formula  symmetry  case  functional  remark  surface energy [J/m2]
(010)-oriented orthorhombic Y2NiGe6 surface  Amm2  4.0 Å film  DFT-HSE06  doubtful: it includes the strain energy of another functional's geometry  1.07
(010)-oriented orthorhombic W3Mo2Ni surface  Amm2  9.7 Å film  DFT-r2SCAN  -  3.29
(100)-oriented orthorhombic La3Mn2N5 surface  Immm  3.6 Å film  DFT (LDA)  not the ground state; doubtful: it includes the strain energy of another functional's geometry  1.29
(100)-oriented tetragonal SrZn2P2 surface  I4/mmm  11.7 Å film  HISS  doubtful: it includes the strain energy of another functional's geometry  0.91
(101)-oriented tetragonal Y6In3O2 surface  I4/mmm  4.6 Å film  DFT-HSE06  doubtful: it includes the strain energy of another functional's geometry  0.95
(100)-oriented beta-RbCrCl3 surface  -  6.0 Å film  AM05  not the ground state; doubtful: it includes the strain energy of another functional's geometry  0.14
(101)-oriented tetragonal V2Pt3Zn surface  P4/mmm  10.6 Å film  DFT-PBEsol  -  2.63
(100)-oriented tetragonal Cs2PtHgBr6 surface  I4/mmm  7.8 Å film  DFT-PBEsol  -  0.14
(100)-oriented orthorhombic Hf2TaMoSi2 surface  Pmn21  3.5 Å film  DFT-PBEsol  -  2.71
(11-20)-oriented hexagonal CaLaPd4Ga2 surface  P-6m2  10.9 Å film  PET-OMAD-S (machine-learned potential)  -  1.02
(10-10)-oriented hexagonal La3Rh2In3 surface  P-62m  6.6 Å film  DFT-r2SCAN  -  0.90
(100)-oriented tetragonal Mg2Ag2In surface  P4/mbm  7.5 Å film  mBEEF  doubtful: it includes the strain energy of another functional's geometry  0.85
(10-11)-oriented rhombohedral MoPd2 surface  R-3m  11.9 Å film  OFR2  doubtful: it includes the strain energy of another functional's geometry  1.91
(010)-oriented orthorhombic TaMn2Co3 surface  Cmmm  18.5 Å film  WC  doubtful: it includes the strain energy of another functional's geometry  2.72
(11-20)-oriented hexagonal HfNbCS surface  P-6m2  6.6 Å film  PET-OMat-S (machine-learned potential)  -  2.01
(11-20)-oriented trigonal BaRuPtO6 surface  P312  10.5 Å film  DFT-HSE06  doubtful: it includes the strain energy of another functional's geometry  0.61
(11-20)-oriented rhombohedral ordered Rb2Se0.5Te0.5 surface  R-3m  11.6 Å film  TM  doubtful: it includes the strain energy of another functional's geometry  0.23
(001)-oriented tetragonal cadmium selenide surface  P42/mnm  10.8 Å film  DFT-r2SCAN  -  0.38
(001)-oriented orthorhombic magnesium tetraboride surface  Pnma  3.7 Å film  DFT-PBEsol  -  2.32
(100)-oriented tetragonal Pd2AuGa2 surface  P4/mbm  10.7 Å film  DFT-HSE06  doubtful: it includes the strain energy of another functional's geometry  1.42
(100)-oriented orthorhombic Ca2MgSbBi surface  Cmc21  9.4 Å film  DFT-PBEsol  -  0.83
(001)-oriented orthorhombic MnAl2Ge surface  Cmcm  7.9 Å film  DFT-PBEsol  -  1.66
MgY3Ir2  P4/mmm  (110) surface, 9.8 Å film  r²SCAN+rVV10  -  1.35
(001)-oriented cubic neptunium arsenide surface  Fm-3m  11.4 Å film  PET-OMat-S (machine-learned potential)  -  0.77
(010)-oriented monoclinic Sr3In4Ge2 surface  C2/m  9.2 Å film  BEEF-vdW  doubtful: it includes the strain energy of another functional's geometry  0.59
(100)-oriented monoclinic Ag5F3Br2 surface  C2/m  20.6 Å film  DFT-PBEsol  -  0.31
Ca3N2  P-3m1  (10-11) surface, 17.8 Å film  SevenNet-l3i5+D3(BJ) (machine-learned potential)  -  0.86
(100)-oriented β-bismuth ferrite surface  -  5.5 Å film  r²SCAN+rVV10  not the ground state  0.84
(100)-oriented tetragonal Mg4PdAl surface  I422  10.1 Å film  DFT-PBEsol  -  0.98
(10-11)-oriented trigonal SrMn2F6 surface  P-31m  3.5 Å film  optB88-vdW  doubtful: it includes the strain energy of another functional's geometry  0.66
(11-20)-oriented rhombohedral Ti4Co3Pd surface  R-3m  4.2 Å film  MACE-MPA-0 (machine-learned potential)  -  1.59
(11-20)-oriented rhombohedral ordered Hg0.8Zn0.2Se0.4Te0.6 surface  R3m  8.9 Å film  DFT-HSE06  doubtful: it includes the strain energy of another functional's geometry  0.08